r2SCAN run on orthorhombic TiIrGe(1 0 0) slab [#62] finished: E_vac − EF = 3.6 eV
r2SCAN run on ScFeGe [P-62m] finished: V/N = 16 Å^3/atom
vdW-DF3-opt2 run on trigonal ZrTe2 [#164] finished: density = 6.50 g/cm^3, E_compound − E_competing phases = -50 meV atom⁻¹, DOS at the Fermi level = 0.33 per eV per atom; vs lab value: density = 6.38 g/cm³
Boltzmann equation in r2SCAN+U run on trigonal NiAs2O6 [#162] (remark: without scattering by spins) finished: κL,max/κL,min at 300 K from the r²SCAN+U phonon BTE = 1.73, minimum over directions of the lattice thermal conductivity κl at 300 K from Boltzmann transport using r2SCAN with a Hubbard U correction = 15.09 W/m-K, Tr(κph)/3 at 300 K from the phonon Boltzmann equation at the r2SCAN+U level = 22.41 W/m-K, r2SCAN+U direction-averaged lattice thermal conductivity κL for 20 nm grains at 300 K = 7.11 W/m-K
rev-vdW-DF2 run on CaGaGe [P63/mmc] finished: enthalpy of formation = -0.6 eV/atom
r2SCAN run on tetragonal Hf2AlSi2 [#127] finished: calculated bandgap energy = 0.0 eV
r2SCAN+rVV10 run on Rb3Y(BO3)2 [Pnnm] finished: density = 4.16 g/cm^3, E_compound − E_competing phases = -15 meV atom⁻¹, cohesion energy = 5.74 eV/atom
r2SCAN+rVV10 run on dimorphite (As4S3) [Pnma] finished: bulk modulus B = 11 GPa; vs lab value: bulk modulus = 17 GPa (β, 298 K, isothermal)
r2SCAN+U run on triclinic CaLaFeWO6 [#1] finished: V/N = 12 Å^3/atom
r2SCAN+rVV10 run on cubic MgCd3Se4 [#215] finished: bulk modulus B = 53 GPa
HSE06 run on monoclinic Cu2CdSiSeS3 [#8] finished: calculated minimum direct band gap = 2.13 eV, calculated band gap including spin-orbit coupling = 2.11 eV
r2SCAN run on monoclinic CdAl4O7 [#15] finished: bulk modulus B = 140 GPa
derived from AMSET without the carriers' screening of phonons (r2SCAN's bands fitted to HSE06's, with spin-orbit coupling), and from the phonons' Boltzmann equation (r2SCAN+rVV10) run on chalcopyrite MgSnAs2 finished: peak p-type ZT at 900 K with the lattice thermal conductivity scaled from 300 K = 0.51
r2SCAN+rVV10 run on tetragonal Hf3Se2(0 0 1) slab [#139] finished: surface energy per unit area = 0.3 J/m^2
HSE06 run on tetragonal SrMnPF [#129] finished: birefringence at 193 nm from the HSE06 band structure = 0.829, index of refraction at λ = 193 nm (HSE06) = 1.83
r2SCAN+rVV10 run on triclinic CsAs2Te4(1 0 1) slab [#2] finished: surface energy per unit area = 0.3 J/m^2
r2SCAN run on tetragonal GaAlP2 [#115] finished: density = 3.23 g/cm^3, E_compound − E_competing phases = 4 meV atom⁻¹, cohesion energy = 3.93 eV/atom
HSE06 run on Ag2InBS4 [I-4] finished: calculated minimum direct band gap = 2.41 eV, density = 4.81 g/cm^3, E_compound − E_competing phases = 32 meV atom⁻¹
AMSET without the carriers' screening of phonons (r2SCAN's bands fitted to HSE06's, with spin-orbit coupling) run on tetragonal AgZn2InS4 [#121] finished: μh (AMSET, 900 K) = 5 cm² V⁻¹ s⁻¹, (S²σ)_max for hole doping (AMSET, T = 900 K) = 13.7 μW/(cm K²), AMSET-predicted Seebeck coefficient α at nh = 10¹⁹ cm⁻³ and T = 900 K = 538 μV K⁻¹, maximum p-type thermoelectric figure of merit at 900 K (assumed κL) = 0.80, μh (AMSET, 900 K, second-best axis) = 5 cm² V⁻¹ s⁻¹, Fröhlich scattering rate for holes in the pristine material at 900 K = 319.3 per ps
r2SCAN run on RhCuGa2 [Cmme] finished: net magnetization = 0.0 μB per atom
r2SCAN run on monoclinic Ba2Ru3O8 [#12] finished: G-modulus = 31 GPa, tensile modulus = 86 GPa
r2SCAN run on fersmite (CaNb2O6) finished: largest eigenvalue of κ_lat (r2SCAN, phonon BTE, T = 300 K) = 5.77 W/m-K
r2SCAN+rVV10 run on rhombohedral InSbTe3 [#160] finished: V/N = 35 Å^3/atom
r2SCAN+rVV10 run on orthorhombic LaCu2Sb2(1 1 1) slab [#63] finished: surface energy per unit area = 1.0 J/m^2
r2SCAN run on tetragonal Li5Sr3Ag2 [#127] finished: enthalpy of formation = -0.1 eV/atom
r2SCAN run on monoclinic Ca2BiScO6 [#14] finished: G-modulus = 80 GPa, tensile modulus = 204 GPa
evGW0 run on CdI2-type SiS2 [P-3m1] finished: calculated bandgap energy = 2.8 eV
Meep, on r2SCAN+rVV10 run on hexagonal NaRh6Sb4 [#187] finished: wire-grid polarizer extinction ratio at 193 nm = 20.4 dB, wire-grid transmittance T at λ = 193 nm = 27 %
r2SCAN+D4 run on rhombohedral P2Te3(0001) slab [#166] finished: surface energy per unit area = 0.1 J/m^2
phonons at Γ and the response to a field (r2SCAN+rVV10) run on rhombohedral InGaAsP [#160] finished: ε_static as supplied to AMSET = 14.0, effective polar phonon frequency in energy units = 36 meV
r2SCAN run on trigonal SrZn4O5(11-22) slab [#156] (remark: perhaps lowered by a distortion) finished: surface energy per unit area = 0.5 J/m^2
r2SCAN run on monoclinic W5Mo7 [#10] finished: intrinsic resistivity at 300 K = 6 μΩ cm